DFT results

With DFT-HSE06, we obtain for the P–vacancy complex (P_Si–V_N) in beta-Si₃N₄ (space group P6₃/m) (N site, CN = 3 (Si), d_avg = 1.74 Å, M = 1 μB (q = +1), 0 μB (q = 0)) (remark: one charge is never the lowest (negative U)) a mass-weighted displacement ΔQ between the charge states (+1/0) of 1.67 amu^½ Å and a largest displacement of an atom between the charge states (+1/0) of 0.18 Å.
Calculations on interstitial B (Bᵢ) in α-quartz SiO₂ (total spin moment of 0 μB in the +3 charge state and 1 μB in the +2 charge state) with DD-r2SCAN (remark: one charge is never the lowest (negative U); an unsure charge correction) yield a mass-weighted displacement ΔQ between the charge states (+3/+2) of 5.16 amu^½ Å and a largest displacement of an atom between the charge states (+3/+2) of 0.80 Å.
Calculations on the Li–F complex (Li_Ga–Fᵢ) in GaN (total spin moment of 0 μB in the -1 charge state and 1 μB in the -2 charge state) with DFT-r2SCAN yield a mass-weighted displacement ΔQ between the charge states (-1/-2) of 5.90 amu^½ Å and a largest displacement of an atom between the charge states (-1/-2) of 1.22 Å.
Calculations on Tc on the Mg site (Tc_Mg) in MgO (total spin moment of 3 μB in the +2 charge state and 2 μB in the +1 charge state) with DFT-r2SCAN yield a mass-weighted displacement ΔQ between the charge states (+2/+1) of 1.03 amu^½ Å and a largest displacement of an atom between the charge states (+2/+1) of 0.09 Å.
With DD-r2SCAN, we obtain for interstitial Pt (Ptᵢ) in Si (total spin moment of 1 μB in the +1 charge state and 0 μB in the 0 charge state) a mass-weighted displacement ΔQ between the charge states (+1/0) of 1.09 amu^½ Å and a largest displacement of an atom between the charge states (+1/0) of 0.08 Å.
Calculations on interstitial H (Hᵢ) in GaP (spin state with total moment 0 μB for defect charge +1 and 1 μB for defect charge 0, metastable form of the defect at charge +1) with DD-r2SCAN (remark: one charge is never the lowest (negative U)) yield a mass-weighted displacement ΔQ between the charge states (+1/0) of 3.44 amu^½ Å and a largest displacement of an atom between the charge states (+1/0) of 0.38 Å.
Calculations on Mn on the B site (Mn_B) in zinc-blende BAs (total spin moment of 3 μB in the +1 charge state and 4 μB in the 0 charge state) with DFT-HSE06 (remark: may be a broken-symmetry spin state) yield a mass-weighted displacement ΔQ between the charge states (+1/0) of 1.24 amu^½ Å and a largest displacement of an atom between the charge states (+1/0) of 0.05 Å.
Calculations on a B vacancy (V_B) in h-BN (space group P6₃/mmc) (total spin moment of 2 μB in the -1 charge state and 1 μB in the -2 charge state) with HISS yield a mass-weighted displacement ΔQ between the charge states (-1/-2) of 5.61 amu^½ Å and a largest displacement of an atom between the charge states (-1/-2) of 1.01 Å.
Calculations on the Mg–H complex (Mg_Si–Hᵢ) in 4H-SiC (cubic-like Si lattice site (k), N↑ − N↓ = 2 at charge +1 and 1 at charge 0 (moments in μB), local-minimum but not lowest-energy structure at charge +1) with DD-r2SCAN yield a mass-weighted displacement ΔQ between the charge states (+1/0) of 0.93 amu^½ Å and a largest displacement of an atom between the charge states (+1/0) of 0.15 Å.
With DD-r2SCAN, we obtain for Au on the Ti site (Au_Ti) in tetragonal TiSrO₃ (total spin moment of 1 μB in the -2 charge state and 0 μB in the -3 charge state) (remark: one charge is never the lowest (negative U); depends on the cell's size; may include a distortion of the host itself) a mass-weighted displacement ΔQ between the charge states (-2/-3) of 15.07 amu^½ Å and a largest displacement of an atom between the charge states (-2/-3) of 0.91 Å.
With DFT-HSE06, we obtain for N substituting for O near the a-HfO₂/a-InGaZn₄O₇ interface (1.9 Å from interface 2 in a-InGaZn₄O₇, coordinated by 1 Ga, 1 In and 2 Zn) (remark: one site in one model; a metastable level; includes a wider rearrangement of the stack; not converged with the cell's size; this method missed its lab check; includes rebonding) a mass-weighted displacement ΔQ between the charge states (+2/+1) of 9.3 amu^½ Å.
Calculations on interstitial C in monoclinic ZrO2 (space group P21/c) (net spin 0 μB at charge +4 and 1 μB at charge +3, in a metastable form at charge +3) with HISS (remark: one charge is never the lowest (negative U)) yield a mass-weighted displacement ΔQ between the charge states (+4/+3) of 2.39 amu^½ Å and a largest displacement of an atom between the charge states (+4/+3) of 0.28 Å.
Calculations on interstitial O near the a-HfO₂/a-SiO₂ interface (d = 1.0 Å from interface 2 (a-HfO₂ side), Hf_2O_1 neighbour shell at q = +2, Hf_2Si_1 at q = -2) with DFT-HSE06 (remark: one site in one model; the defect moves or rebonds away from this site; this method missed its lab check; includes rebonding) yield a mass-weighted displacement ΔQ between the charge states (+2/0) of 22.7 amu^½ Å.
With DFT-HSE06, we obtain for an O vacancy near the interface of GeO2 on Ge(111) (1.4 Å into the amorphous GeO2 from interface 1, at a site bonded to 2 Ge) (remark: one site in one model; one charge is only metastable; not converged with the cell's size; this method missed its lab check; includes rebonding) a mass-weighted displacement ΔQ between the charge states (+2/+1) of 13.7 amu^½ Å.
With DFT-HSE06, we obtain for an O vacancy near the interface of Hf0.5Zr0.5O2/SiO2 on Si(001) (1.3 Å into the amorphous SiO2 from interface 4, the lower (001) face of Si against SiO2, at a site bonded to 2 Si) (remark: one site in one model; one charge is only metastable; this method missed its lab check; includes rebonding) a mass-weighted displacement ΔQ between the charge states (+2/0) of 10.7 amu^½ Å.
With HISS, we obtain for substitutional Mg (Mg_C) in diamond (C) (total spin moment of 1 μB in the -1 charge state and 0 μB in the -2 charge state) a mass-weighted displacement ΔQ between the charge states (-1/-2) of 0.39 amu^½ Å and a largest displacement of an atom between the charge states (-1/-2) of 0.07 Å.